First-principles data

1. AsB3O6 [C2]: HSE06 calculated electronic band gap 6.14 eV
2. O48Pb16PdTi12Zr3 [P4mm]: r2SCANh cell volume per atom 13.0 Å^3/atom
3. ThCr2Si2-type BaRu2As2 [I4/mmm], (001) surface, another cut: r2SCAN surface energy σ 0.93 J m-2
4. CdIn4S4Se4Zn [F-43m]: DD-r2SCANH with spin-orbit coupling difference between the lowest direct and fundamental band gaps (E_dir − E_g) in DD-r2SCANH 0.11 eV
5. Ni4Pt5 [I4/mmm]: r2SCAN magnetization M 0.61 μB per atom
6. CoGa2Al2 [P4mm]: r2SCAN cell volume per atom 16.9 Å^3/atom
7. B13C4N13 [Cc]: r2SCAN+rVV10 cell volume per atom 8.8 Å^3/atom
8. Ba5Cr2O7 [Immm]: r2SCAN magnetization M 0.00 μB per atom
9. AlGeO5V [Pnma]: r2SCAN calculated electronic band gap 1.01 eV
10. CaGeIn2Li4S4Te4 [P-42m]: r2SCAN cell volume per atom 27.4 Å^3/atom
11. CdHgP4 [P21/c]: r2SCAN+rVV10 mass density 5.26 g/cm3, E_compound − E_competing phases 36 meV atom⁻¹, atomisation energy per atom 2.79 eV/atom
12. ZnMoN2 [P63mc]: r2SCANh calculated minimum direct band gap 2.10 eV, calculated electronic band gap E_g with SOC included 0.76 eV, mass density 7.58 g/cm3, E_compound − E_competing phases 11 meV atom⁻¹